With RPBE, we obtain for the substitutionally Ga-doped Σ5 (210)[001] symmetric tilt GB in fcc Al (gallium at an areal density of one atom per 0.18 nm² of interface, tensile loading normal to the interface at 0 K, no transverse strain allowed, 32-site bicrystal with a minimum width of 4.0 Å and interfaces 15 Å apart) (remark: not checked against measurements) a change in the ideal tensile strength from the clean boundary's of -33.0 %.
Calculations on O solute occupying an interstice in the Σ9 (114)/[1-10] symmetric tilt GB of bcc W (oxygen at an areal density of one atom per 0.21 nm² of interface, tensile loading normal to the interface at 0 K, no transverse strain allowed, 34-site bicrystal with a minimum width of 4.5 Å and interfaces 13 Å apart) with PBEsol (remark: not checked against measurements; the boundary with O rearranged before its highest stress) yield a change in the ideal tensile strength from the clean boundary's of -17.8 %.
With PBEsol, we obtain for the substitutionally Bi-doped Σ5 (310)[001] symmetric tilt GB in fcc Cu (bismuth at an areal density of one atom per 0.20 nm² of interface, tensile loading normal to the interface at 0 K, no transverse strain allowed, 40-site bicrystal with a minimum width of 3.6 Å and interfaces 12 Å apart) (remark: not checked against measurements) a change in the ideal tensile strength from the clean boundary's of -27.8 %.